First-principles data

LAK on r2SCAN geometries gives an O atom (bonded to 3 In and 1 Zn; 2.40 Å from the defect) at interstitial H (charge -1; as H on metal; nearest metals Zn at 1.6 Å, Zn at 1.7 Å, In at 2.7 Å, In at 3.4 Å and Ga at 3.6 Å) in amorphous oxide with a metal composition of In:Ga:Zn = 5:1:6 (remark: such values missed their lab check; a learned potential made the glass; usually not the lowest form at this charge; includes a lasting rearrangement of the glass) a C_Q(¹⁷O) of 2.62 MHz.